DFT results

Formula; Symmetry; Case; Functional; Computed band-gap energy [eV]
triclinic V3O4; P1; -; r2SCAN+U; 0.7
Cd2SiS4; Fd-3m; -; G0W0 with spin-orbit coupling; 1.7
tetragonal Sc8RhTi31N40; P4/m; ISPIN = 1; r²SCAN; 0.0
AuGa8Br8Cl7; P1; -; rev-vdW-DF2; 1.7
cubic TlYSe2; Fd-3m; -; HSE06+D3; 1.6
monoclinic RbKLi2O2; C2/m; -; r2SCAN+rVV10; 3.2
cubic CuZn4S4Cl; P213; -; HSE; 3.0
Ta18Nb8HgBi4; P4/mmm; -; r²SCAN; 0.0